Calculated properties

Q: What does r2SCAN+rVV10 give for Fm-3m GeTe(110) on P42/mnm TiO2(110), fit 2?
A: The work of separation W_sep is 0.384 J/m2, the shortest interatomic distance across the interface is 1.91 Å and the dipole potential step across the interface is -0.257 eV.

Task: estimate the r2SCAN+rVV10 result for P-3m1 SnS2(0001) on I41/amd HfSiO4(101).
Answer: work of separation W_sep 0.512 J/m2, shortest interatomic distance across the interface 2.76 Å and dipole potential step across the interface -0.358 eV

Q: What does r2SCAN+rVV10 give for orthorhombic InVO4(010)/rhombohedral RbLuS2(0001)?
A: The work of separation W_sep is 0.499 J/m2, the shortest interatomic distance across the interface is 2.84 Å and the dipole potential step across the interface is 4.19 eV.

Task: estimate the r2SCAN+rVV10 with HSE06 band edges result for R-3m Y2C(10-14) on P4/nmm BiOF(001) (remark: this method failed a lab check: a barrier's change between two metals on one substrate).
Answer: n-type barrier height -0.245 eV and p-type barrier height 4.45 eV

Task: estimate the r2SCAN+rVV10 result for monoclinic Pt3Si(11-1)/cubic VN(100).
Answer: work of separation W_sep 1.94 J/m2, shortest interatomic distance across the interface 2.08 Å and contact potential difference Φ(film) − Φ(substrate) 1.51 eV

Task: estimate the r²SCAN result for Hf1 N1 Zr2 (space group Cmc21).
Answer: modulus of elasticity in shear 78 GPa and Young's modulus 198 GPa

Task: estimate the r2SCAN+rVV10 result for zinc-blende AlSb(110)/cubic SrS(100).
Answer: work of separation W_sep 0.507 J/m2, shortest interatomic distance across the interface 2.37 Å and dipole potential step across the interface 1.78 eV

Task: estimate the r2SCAN+rVV10 result for hexagonal MnAs(10-10)/NaTl-type LiGa(111).
Answer: work of separation W_sep 1.28 J/m2, shortest interatomic distance across the interface 2.48 Å and contact potential difference Φ(film) − Φ(substrate) 1.82 eV

Q: What does r2SCAN+rVV10 with HSE06 band edges give for a tetragonal MoO2(100) contact to orthorhombic Y3TaO7(110) (remark: this method failed a lab check: a barrier's change between two metals on one substrate)?
A: The n-type barrier height is 1.68 eV and the p-type barrier height is 3.38 eV.

Q: What does r2SCAN+rVV10 with HSE06 band edges give for an Au(001)/BaO(001) stack?
A: The n-type barrier height is 2.51 eV.

Q: What does r2SCAN+rVV10 with HSE06 band edges give for P21/c Ca3WO6(10-1) on Fd-3m Si(100), fit 3?
A: The VBO (film relative to the substrate) is -3.44 eV and the CBO (film relative to the substrate) is 0.0641 eV.

Task: estimate the r2SCAN+rVV10 result for cubic TbHg(100)/tetragonal InGaAs2(001) [zincblende (100)].
Answer: shortest interatomic distance across the interface 2.76 Å and dipole potential step across the interface -0.895 eV

Q: What does r2SCAN+rVV10 with HSE06 band edges give for a film of orthorhombic Sb2Se3(101) on cubic Cu3TaS4(110)?
A: The VBO (film relative to the substrate) is -0.287 eV and the CBO (film relative to the substrate) is -1.79 eV.

Q: What does HSE06 with r2SCAN's spin-orbit shift give for 1L-PtTeSe/1L-HfNCl?
A: The calculated energy gap of the bottom layer is 3.37 eV and the calculated energy gap of the top layer is 1.13 eV.

Task: estimate the r2SCAN+rVV10 result for β-Mo2N(001)/tetragonal MgF2(100).
Answer: shortest interatomic distance across the interface 2.16 Å and dipole potential step across the interface -0.444 eV

Task: estimate the r2SCAN+rVV10 result for P63mc CdS(10-10) on Cmc21 Ag2GeS3(110), fit 3.
Answer: work of separation W_sep 0.537 J/m2, shortest interatomic distance across the interface 2.29 Å and dipole potential step across the interface -0.181 eV

Q: What does r2SCAN+rVV10 with HSE06 band edges give for an orthorhombic RuB2(100) contact to tetragonal MgH2(100), coincidence cell 2 (remark: this method failed a lab check: a barrier's change between two metals on one substrate)?
A: The n-type barrier height is 1.46 eV and the p-type barrier height is 3.42 eV.

Q: What does r2SCAN+rVV10 with HSE06 band edges give for a film of hexagonal InGaO3(0001) on tetragonal YPO4(100)?
A: The VBO (film relative to the substrate) is 0.0700 eV and the CBO (film relative to the substrate) is -4.50 eV.

Q: What does r²SCAN give for Al1 C1 Hf3 (space group Cmcm)?
A: The modulus of elasticity in shear is 109 GPa and the Young's modulus is 264 GPa.

Task: estimate the r2SCAN+rVV10 with HSE06 band edges result for a film of rhombohedral LiRhO2(0001) on hexagonal BN(0001).
Answer: VBO (film relative to the substrate) 3.31 eV and CBO (film relative to the substrate) 1.17 eV

Q: What does r2SCAN+rVV10 give for γ-Bi2MoO6(110)/TiO2(100) [P42/mnm]?
A: The work of separation W_sep is 0.649 J/m2, the shortest interatomic distance across the interface is 1.96 Å and the dipole potential step across the interface is -1.17 eV.

Task: estimate the r²SCAN result for As2 Cu1 Ga3 Se2 (space group P-4m2).
Answer: enthalpy of formation -0.5 eV atom⁻¹

Task: estimate the r2SCAN+rVV10 result for tetragonal Sr2Nb5O9(001)/orthorhombic BaCu2Se2(100) (remark: this method failed a lab check: work of separation).
Answer: work of separation W_sep 1.17 J/m2

Task: estimate the r2SCAN+rVV10 with HSE06 band edges result for a film of cubic InP(110) on SiO2(001) [P41212], coincidence cell 3.
Answer: VBO (film relative to the substrate) 3.38 eV and CBO (film relative to the substrate) -2.80 eV

Q: What does r2SCAN+rVV10 give for fcc Au(100)/cubic CsF(100) (remark: this method failed a lab check: work of separation)?
A: The work of separation W_sep is 0.334 J/m2.

Q: What does r2SCAN+rVV10 give for cubic ZrRh3(111)/tetragonal BaCu2O2(100)?
A: The shortest interatomic distance across the interface is 2.14 Å and the dipole potential step across the interface is 2.12 eV.

Task: estimate the r2SCAN+rVV10 with HSE06 band edges result for P4/nmm AcOBr(001) on I-42d CuAlTe2(001).
Answer: VBO (film relative to the substrate) -1.43 eV and CBO (film relative to the substrate) 1.65 eV

Task: estimate the r2SCAN+rVV10 with HSE06 band edges result for a film of orthorhombic ZnGeN2(100) on hexagonal BN(0001).
Answer: VBO (film relative to the substrate) 0.121 eV and CBO (film relative to the substrate) -2.13 eV

Q: What does r²SCAN give for Cr in Al at 550 K?
A: The intergranular segregation free energy is -0.051 eV, the lowest site segregation energy ΔE_seg is -0.170 eV and the solute misfit volume is -3.42 Å^3.

Task: estimate the r2SCAN+rVV10 with HSE06 band edges result for a cubic ScAl3(111) contact to trigonal Ag2BaS2(0001) (remark: this method failed a lab check: a barrier's change between two metals on one substrate).
Answer: n-type barrier height 0.571 eV and p-type barrier height 1.42 eV

Q: What does r2SCAN+rVV10 give for orthorhombic RuP2(101)/loellingite FeAs2(101)?
A: The work of separation W_sep is 2.72 J/m2, the shortest interatomic distance across the interface is 2.29 Å and the dipole potential step across the interface is 0.205 eV.

Task: estimate the HSE06 + spin-orbit coupling result for an Al0.9375Ga0.0625N/In0.3125Al0.1875Ga0.5N heterostructure, pseudomorphic on GaN(0001).
Answer: CBO (second layer relative to the first layer) -1.86 eV, calculated energy gap of the first layer 4.93 eV and calculated energy gap of the second layer 2.33 eV